First-principles data

Q: What does HSE give for polar orthorhombic (Pca21) ZrO2 with Y on 6.25% of the cation sites, Ti on 3.12% of the cation sites and compensating vacancies on 1.56% of the O sites (stress-free, one quasi-random Zr29Y2TiO63 cell) (remark: not checked against measurements)?
A: The one third of the trace of the optical dielectric tensor is 4.62.

Task: estimate the ωB97M-V//ωB97X-D3(BJ) result for the gas-phase reaction TaCl₃(NH₂)⁻ → TaCl₃ + NH₂⁻ (remark: not checked against measurements; spin-contaminated; a ground state's spin is unsure).
Answer: E_diss at 0 K 4.78 eV

Task: estimate the r²SCAN result for an In atom (bonded to 6 O; 2.97 Å from the defect) at an O vacancy holding one H (charge +1; as H on metal; the missing O was bonded to 3 In; nearest metals In at 2.1 Å, In at 2.3 Å, In at 2.5 Å, In at 3.1 Å and In at 3.2 Å) in a-InZnO (In:Zn = 5:1) (remark: such values missed their lab check, which had only other elements; a learned potential made the glass).
Answer: ¹¹⁵In nuclear quadrupole coupling constant (C_Q) 200 MHz and EFG asymmetry parameter η 0.68

Task: estimate the r²SCAN result for an In atom (bonded to 5 O; to 6 O without the defect; 2.49 Å from the defect) at interstitial H (charge +1; as a hydroxyl; nearest metals In at 2.5 Å, In at 2.6 Å, Ga at 2.6 Å, In at 2.6 Å and In at 2.7 Å) in a-InGaO (In:Ga = 2:1) (remark: not checked against measurements; a learned potential made the glass; without the cell's charged background, about 0.2 eV higher per unit of positive charge; with the core hole its sign may differ).
Answer: initial-state In 1s binding energy relative to the average for indium in the defect-free film 0.20 eV and initial-state ΔBE(In 1s) vs. the same atom without the defect 0.34 eV

Task: estimate the transition-state theory on rev-vdW-DF2//r2SCAN+rVV10 result for the reaction CoCp2 → C10H9Co* + H* (by C-H scission; CoCp2 = bis(cyclopentadienyl)cobalt) on Co (0001), bare (0.84 nm² periodic slab, gas held at 10 Pa) (remark: this method missed its lab check on sticking probabilities; assumes that the H is carried off; crowded by its periodic images; the adsorbed molecule has a nearly broken bond; with estimated vibrations).
Answer: log10 of net reaction events per site per second at 150 °C, disregarding competing reactions 4.3, log10 of net reaction events per site per second at 250 °C, disregarding competing reactions 4.2, log10 of net reaction events per site per second at 350 °C, disregarding competing reactions 4.2 and log10 of net reaction events per site per second at 450 °C, disregarding competing reactions 4.2

Q: What does LAK + Landauer transport give for the Σ29 (730)[001] symmetric tilt grain boundary in bcc Ta (remark: the same calculation in r2SCAN missed its lab check)?
A: The RA is 0.879 fΩ m², the average electron reflection coefficient is 59.5 % and the Landauer conductance per unit area is 0.6767 ×10¹⁵ S/m².

Task: estimate the r2SCAN ΔSCF on r2SCAN+rVV10 geometries result for a Mo atom (in ClMoO2; bonded to 2 O and Cl, and to O of the surface) of reacted MoO2Cl2 (split into ClMoO2 (on O and Ru) and Cl (on Ru)) on (2×2)-O/Ru(0001) (0.25 ML, hcp hollow) (at a coverage of 0.99/nm²) (remark: its lab check passed, but had no case like this; its calibration, in a metal, may not carry over; other products may be lower; less sure for a transition metal in a compound).
Answer: Mo 3d5/2 core-level binding energy (CLBE, Fermi-level reference, aligned to one measured peak) 229.93 eV

Task: estimate the PBEsol ΔSCF on r2SCAN+rVV10 geometries result for a C atom (bonded to 3 H and In; one of 3 alike) of intact adsorbed InMe3 on clean TiN(100) (at a coverage of 0.86/nm²) (remark: not checked against measurements; the hole is probably overscreened in this small cell).
Answer: C 1s core-electron binding energy shift (ΔCEBE) from C attached to 3 H and one In in gaseous Me3In, with the substrate's pre-adsorption work function φ added -2.08 eV

Q: What does r2SCAN with semicore states give for an In atom (bonded to 6 O at 2.09 to 2.29 Å) in amorphous indium gallium zinc oxide with an atomic ratio of In:Ga:Zn = 10:1:1 (defect-free, melt-quenched sample 1) (remark: such values missed their lab check, which had only other elements; a learned potential made the glass)?
A: The ¹¹⁵In nuclear quadrupole coupling constant (C_Q) is 230 MHz.

Task: estimate the DD-PBE0 on HSE06 geometries result for the Ga vacancy (V_Ga) in gallium(III) phosphide (charge -1, spin 1, about C3v symmetry, nucleus: P with 4 Ga at 2.36 to 2.39 Å, 3.91 Å from the atom with the most spin, mean of 6 alike) (remark: the isotropic part lacks core polarization).
Answer: A_iso(³¹P) 13.8 MHz and ³¹P dipolar HFC A_dip (A∥ = A_iso + 2A_dip) 8.35 MHz

Q: What does r2SCAN+rVV10 give for La-Nb co-doped m-Hf₀.₅Zr₀.₅O₂ (P21/c), 12.5 cat% La and 12.5 cat% Nb (relaxed lattice parameters and positions (zero stress), one Hf₁₂Zr₁₂La₄Nb₄O₆₄ SQS, no configurational averaging) (remark: not checked against measurements)?
A: The ΔE vs. Pca2_1 is 10.0 meV per formula unit.

Task: estimate the HISS result for a vanadium-on-Si substitution in α-quartz silicon dioxide (space group P3₂21, trigonal) (total magnetic moment 1 μB for q = 0 and 2 μB for q = -1) (remark: such values missed their lab check).
Answer: energy released on relaxing charge state 0 from the equilibrium geometry of charge state -1 to its own 1.41 eV, electron–phonon coupling strength (Huang–Rhys factor) in charge state 0, from the geometry of charge state -1 25, effective vibrational energy ħΩ of the charge 0 state along the 0/-1 configuration coordinate 48 meV, energy released on relaxing charge state -1 from the equilibrium geometry of charge state 0 to its own 1.41 eV, electron–phonon coupling strength (Huang–Rhys factor) in charge state -1, from the geometry of charge state 0 27 and effective vibrational energy ħΩ of the charge -1 state along the 0/-1 configuration coordinate 44 meV

Q: What does RPBE//rev-vdW-DF2 give for the reaction TiHCpCl2* → TiCpCl2* + H* on Al-terminated γ-TiAl(110) (remark: may include the slab's own magnetism; no saddle was found on the path)?
A: The barrier along the proposed path, relative to the adsorbed reactant is 0.01 eV.

Q: What does GGA-PBEsol give for HfO₂:Fe (Pca2₁, 12.5% cation-site substitution, 3.12% of O sites vacant for charge balance) (zero stress, single Hf₂₈Fe₄O₆₂ SQS, single domain, axis 1 ∥ long axis, axis 3 ∥ P (fluorite reference)) (remark: not checked against measurements; the gap is narrow, which makes responses unsure)?
A: The elastic stiffness constant C11 is 304 GPa, the elastic stiffness constant C22 is 347 GPa, the elastic stiffness constant C33 is 351 GPa, the elastic stiffness constant C23 is 118 GPa, the elastic stiffness constant C13 is 89 GPa and the elastic stiffness constant C12 is 117 GPa.

Task: estimate the GGA-PBEsol result for rutile-phase TiO₂ containing 1 Er and 1 Ta in place of Ti atoms per 8 formula units (most stable configuration found, fully relaxed cell, monoclinic Cm, parent rutile axes with a ≤ b, monodomain, constant strain, T = 0 K) (remark: the same calculation in r2SCAN+rVV10 missed its lab check; the cell is polar, so this may be a frozen ferroelectric's response; undoped rutile TiO2 comes out much too soft).
Answer: relative permittivity ε_r in the b direction from the D–E chord between ±1 MV/cm 132, P_ind along b (E = 1 MV/cm, stiffer sense) 10.88 μC/cm2, energy stored per unit volume in a 1 MV/cm field along the stiffer of the ±b directions 4.49 J/cm³, field-induced polarization at 1 MV/cm along b in the softer sense 12.39 μC/cm2 and stored energy density U under an electric field of 1 MV/cm in the more polarizable sense along b 5.02 J/cm³

Q: What does r²SCAN give for an O atom (bonded to 1 In and 3 Zn; 3.33 Å from the defect) at an O vacancy holding one H (charge +1; as H on metal; the missing O was bonded to 4 Zn; nearest metals Zn at 1.9 Å, Zn at 2.1 Å, Zn at 2.4 Å, Zn at 2.8 Å and Zn at 2.9 Å) in amorphous indium gallium zinc oxide with an atomic ratio of In:Ga:Zn = 1:1:4 (remark: such values missed their lab check; a learned potential made the glass)?
A: The C_Q (e²qQ/h) of ¹⁷O is -3.19 MHz and the EFG asymmetry parameter η is 0.79.

Q: What does DD-PBE0 give for a molecule of O₂ occupying an interstice of an amorphous InGaZnO₄ network quenched at 270 kelvin per picosecond (remark: a learned potential made the glass; not checked against measurements, and a related check on crystals missed)?
A: The standard deviation over sites beside voids of the effective correlation energy U is 0.40 eV.

Task: estimate the r2SCAN-D4//ωB97X-D3(BJ) result for gaseous Ir(iPr-amd) (name: (N,N'-diisopropylacetamidinato)iridium) (remark: not checked against measurements).
Answer: first vertical ionization energy 5.84 eV, first adiabatic ionization energy 5.68 eV and vertical first electron affinity 0.46 eV

Task: estimate the harmonic transition-state theory on rev-vdW-DF2 result for Cu(111): BH₂OC(CF₃)(CHC(CF₃)(O))* -> BHOC(CF₃)(CHC(CF₃)(O))* + H* (remark: this method missed its lab check on barriers).
Answer: log10 of the forward rate coefficient in s⁻¹ at 200 °C 10.7, log10 of the forward rate coefficient in s⁻¹ at 300 °C 11.2, log10 of the forward rate coefficient in s⁻¹ at 400 °C 11.5, log10 of the backward rate constant in site⁻¹ s⁻¹ at 300 °C and unit coverages 10.9 and base-10 logarithm of the reactive sticking coefficient at 300 °C -4.8

Task: estimate the HSE result for an O vacancy with added H near the interface of amorphous Al2O3 on amorphous SiO2 (1.2 Å into the amorphous Al2O3 from interface 1) (remark: one site in one model).
Answer: integrated spin density in charge state 0 1 Bohr magnetons, distance from the H atom to its nearest bonded neighbor, Al, in the 0 charge state 1.73 Å, partial charge of the hydrogen atom from intrinsic atomic orbitals, charge state 0 -0.25 e and peak single-atom spin from Hirshfeld population analysis, on Al, in the 0 charge state 0.26 Bohr magnetons

Task: estimate the r2SCAN+rVV10 result for the reaction HfCp2Cl2 → Hf(C5H5)Cl2* + C5H5* (with further changes of bonds; HfCp2Cl2 = dichlorobis(cyclopentadienyl)hafnium) on bare C54-TiSi2(001) (1.57 nm² cell) (remark: this method missed its lab check on barriers; a higher saddle may lie on the way; other bonds change too; the saddle may be that of another motion; the slab has a lower form).
Answer: ΔE_TS (vs. separated reactants) -2.39 eV and greatest barrier out of a local minimum on the reaction path 0.02 eV

Q: What does a collision-limit estimate on CCSD(T)//PBE0-D3(BJ) give for the gas-phase reaction MoO2 → MoO + O (remark: not checked against measurements; a large T1 diagnostic)?
A: The log10 of an upper bound on the high-pressure rate constant in s⁻¹ at 200 °C is -52.4, the log10 of an upper bound on the high-pressure rate constant in s⁻¹ at 300 °C is -40.3 and the log10 of an upper bound on the high-pressure rate constant in s⁻¹ at 400 °C is -31.8.

Q: What does PBE0-D3(BJ)/SMD//B3LYP-D4 with no outer waters give for the aqueous ligand substitution [B(OH)₄]⁻ + C₂H₄O₂ → [B(C₂H₃O₂)(OH)₃]⁻ + H₂O (ligand, in any protonation state: acetate) (remark: not checked against measurements, and ωB97M-V/SMD's mean absolute error on binding constants is 8.1 log units)?
A: The base-10 logarithm of the equilibrium constant at 25 °C is 2.9.

Task: estimate the r²SCAN result for the 12 O atoms (those within 4 Å of the defect) at interstitial H (charge -1; as H on metal; nearest metals Zn at 1.7 Å, Zn at 1.7 Å, In at 3.0 Å, In at 3.2 Å and Ga at 3.3 Å) in amorphous indium gallium zinc oxide with an atomic ratio of In:Ga:Zn = 3:1:2 (remark: not checked against measurements; a learned potential made the glass; the structure isn't a minimum in HSE06; usually not the lowest form at this charge; includes a lasting rearrangement of the glass; without the cell's charged background, about 0.2 eV higher per unit of positive charge).
Answer: mean initial-state chemical shift in O 1s binding energy with respect to the same sites in the defect-free host -0.15 eV